Simulation summary

Formula & Symmetry & Case & Theory & α$_{HSE06}$(589 nm) [per μm] & Electronic contribution to the relative permittivity from HSE06 bands at the independent-particle level & Abbe number ν$_d$ calculated with HSE06 bands \\
\hline
anti-bixbyite Mg$_3$N$_2$ & - & wavelength: 589 & HSE06 with independent particles & 0 & 4.40 & 11.2 \\
orthorhombic zinc tin oxide (ZnSnO$_2$) & Pca2$_1$ & wavelength: 589 & HSE06 with independent particles & 0 & 4.35 & 11.3 \\